Simulation summary

compound & method & bulk modulus [GPa] \\
\hline
CuAu-I ordered InGaAs$_{2}$ & PBE & 54 \\